We ran HSE06@PBE on the ordered Cs0.5Rb0.5H (11-20) surface (R-3m) (8.8 Å thick) and found that its ionization potential (IP) is 3.8 eV.
We ran MACE-MPA-0+D3(BJ) (machine-learned potential) on a neutral vacancy on the oxygen sublattice (site 2 of 2) in ordered Mg0.5Zn0.5O (Pmc21) (relative to the pure elements, supercell of 32 atoms) and found that its E_form is 5.4 eV.
When the (10-10) surface of wurtzite AlAs (P63mc) (6.9 Å film) is calculated with PBEsol, the calculated electronic band gap is 1.5 eV. In experiments on bulk AlAs (zincblende, F-43m), the band gap is 2.15 eV (300 K, indirect, excitonic gap, photoluminescence).
When the ThHg2 (11-20) surface (P63/mmc) (7.2 Å thick) is calculated with PET-OMat-S (machine-learned potential), the specific surface energy is 0.9 J/m².
When the ordered Ge0.5Si0.5O2 (010) surface (Cmmm) (9.2 Å thick) is calculated with r²SCAN+D3(BJ), the ionization potential (IP) is 7.9 eV.
When AuCu3Sn4 (C2) is calculated with r2SCAN, the electronic density of states near the Fermi level (within about 0.4 eV) is 0.307 states/eV per atom.
When lithium substituting for copper in WCuAl4 (Cmme) (1 in every 6 substituted) is calculated with PBEsol, the electronic density of states near the Fermi level (within about 0.4 eV) is 0.442 states/eV per atom.
When Nb3MoCo2 (Fmm2) is calculated with PBEsol, the cell parameter a is 4.882 Å, the b-axis length is 8.529 Å, the lattice parameter c is 8.461 Å, the ρ_calc is 9.286 g/cm³, the ⟨d_NN⟩ is 2.525 Å and the separation of the closest pair of atoms is 2.441 Å.
When a neutral vacancy on the tungsten sublattice in C11b WSi2 (biaxial ε_∥ = -2.4% on (001), 27 atoms/cell) is calculated with revPBE, the electronic density of states near the Fermi level (within about 0.4 eV) is 0.171 states/eV per atom.
We ran r2SCAN on ordered Ga0.5Al0.5P (P3m1) and found that its volume per atom is 20 Å³/atom.
We ran LDA on VPt3Se8 (P-3m1) and found that its electronic density of states near the Fermi level (within about 0.4 eV) is 0.393 states/eV per atom, its degree of spin polarisation around E_F is 41.39 % and its maximum spin magnetic moment on a single atom is 1.731 μ_B.
We ran PBE on the MoGeSi (100) surface (Cmmm) (4.6 Å thick) and found that its specific surface energy is 1.8 J/m².
We ran PW91 on the K4ZnPAs (11-20) surface (R3m) (5.6 Å thick) and found that its ionization potential (IP) is 1.6 eV.
We ran r2SCAN on the CrB-type NbB (001) surface (9.5 Å thick) and found that its specific surface energy is 3.3 J/m².
When the ordered Cd0.5Hg0.5Te (11-20) surface (P3m1) (4.6 Å thick) is calculated with HSE06, the calculated electronic band gap is 2.6 eV.
When aluminum substituting for silicon (site 1 of 2) in alpha-Si3N4 (P31c) (1 in every 12 substituted) is calculated with PBEsol, the cell parameter a is 7.833 Å, the lattice parameter c is 5.639 Å, the avg. dopant–NN distance (4 neighbors) is 1.839 Å and the ΔV_atom/V_atom is 1.554 %.